Computed values

We ran DFT (r2SCAN) on a Zn atom (neighbours O at 1.99, 2.05, 2.06 and 2.07 Å; H at 1.82 Å; nearest metal Zn at 2.89 Å; 1.82 Å from the defect) at interstitial H (charge -1; as H on metal; nearest metals Zn at 1.8 Å, In at 2.0 Å, Zn at 2.8 Å, Zn at 3.0 Å and In at 3.0 Å) in amorphous indium zinc oxide with an atomic In:Zn ratio of 1:2 (remark: not checked against measurements; a learned potential made the glass; usually not the lowest form at this charge; without the cell's charged background, about 0.2 eV higher per unit of positive charge; with the core hole its sign may differ) and found that its initial-state Zn 1s binding-energy shift (relative to its element's mean in the defect-free film) is -0.12 eV and its initial-state Zn 1s binding-energy shift (relative to the same atom without the defect) is -0.10 eV.
When a Zn atom (bonded to 4 O; 3.40 Å from the defect) at interstitial H (charge -1; as a hydroxyl; nearest metals Zn at 2.4 Å, Zn at 2.4 Å, Zn at 2.4 Å, Zn at 2.7 Å and Ga at 2.9 Å) in amorphous gallium zinc oxide with an atomic Ga:Zn ratio of 1:2 is calculated with DFT (r2SCAN) (remark: not checked against measurements; a learned potential made the glass; it may ionize in a larger cell; metals trap two of the electrons, and in HSE06 such forms are almost never as stable as charge +1; includes a lasting rearrangement of the glass; without the cell's charged background, about 0.2 eV higher per unit of positive charge; with the core hole its sign may differ), the initial-state Zn 1s binding-energy shift (relative to its element's mean in the defect-free film) is -0.34 eV and the initial-state Zn 1s binding-energy shift (relative to the same atom without the defect) is 0.11 eV.
We ran DFT (r2SCAN) on a Zn atom (neighbours O at 1.75 and 1.76 Å; nearest metal Zn at 2.78 Å; 2.42 Å from the defect) at an O vacancy (charge +2; the missing O was bonded to 4 Zn; nearest metals Zn at 2.3 Å, Zn at 2.4 Å, Zn at 2.6 Å, Zn at 3.3 Å and Zn at 3.4 Å) in amorphous gallium zinc oxide with an atomic Ga:Zn ratio of 1:5 (remark: not checked against measurements; a learned potential made the glass; without the cell's charged background, about 0.2 eV higher per unit of positive charge; with the core hole its sign may differ) and found that its initial-state Zn 1s binding-energy shift (relative to its element's mean in the defect-free film) is 2.41 eV and its initial-state Zn 1s binding-energy shift (relative to the same atom without the defect) is 1.76 eV.
We ran DFT (r2SCAN) on a Zn atom (bonded to 4 O; to 5 O without the defect; 2.85 Å from the defect) at interstitial H (charge -1; as a hydroxyl; nearest metals Zn at 2.5 Å, In at 2.6 Å, Zn at 2.9 Å, In at 2.9 Å and Zn at 3.4 Å) in amorphous In-Ga-Zn oxide (In:Ga:Zn = 1:1:4) (remark: not checked against measurements; a learned potential made the glass; metals trap two of the electrons, and in HSE06 such forms are almost never as stable as charge +1; includes a lasting rearrangement of the glass; without the cell's charged background, about 0.2 eV higher per unit of positive charge; with the core hole its sign may differ) and found that its initial-state Zn 1s binding-energy shift (relative to its element's mean in the defect-free film) is 0.64 eV and its initial-state Zn 1s binding-energy shift (relative to the same atom without the defect) is 0.48 eV.